[r2SCAN] InGaZnO₄ in the amorphous phase, H atom (of a hydroxyl; nearest O at 0.988 and 1.72 Å; its O has Zn at 2.07 Å (which has 5 O), Zn at 2.09 Å (5 O), In at 2.26 Å (7 O)) at interstitial H (charge +1; as a hydroxyl; nearest metals Zn at 2.2 Å, Zn at 2.4 Å, Zn at 2.7 Å, In at 2.7 Å and In at 2.9 Å) (remark: such values missed their lab check, which had only other elements; a learned potential made the glass): NQCC C_Q for ²H = 0.223 MHz, ηQ = 0.04
[r²SCAN-D4/SMD//B3LYP-D4] the aqueous reaction H3PO4 + Ga(OH)2(SbH2)(H2O) → P(O)(OH)2(OGa(OH)2(H2O)) + SbH3, undissociated molecules at 1 mol/L in pure water, no explicit solvent (remark: checked against only a few measurements): Gibbs free energy of reaction at 25 °C = -36.8 kJ mol⁻¹
[r2SCAN] a-In-Ga-Zn-O (In:Ga:Zn = 4:1:1) containing an H_i defect, 174-atom supercell, sample 5 (remark: a learned potential made the glass; not checked against measurements): mean relative energy of all O-site configurations vs. the lowest-energy structure found, charge +1 = 0.88 eV, SD of the energy over all O sites, q = +1 = 0.36 eV
[r2SCAN] near-interface O vacancy in a-SiO₂/β-Ga₂O₃(-201), at a depth of 1.4 Å in amorphous SiO₂ from interface 1, 2-fold coordinated by Si (remark: one site in one model; a metastable level in HSE06; not converged with the cell's size; the same calculation in HSE06 missed its lab check): (+2/+1) defect level above EV of β-Ga₂O₃ = 3.00 eV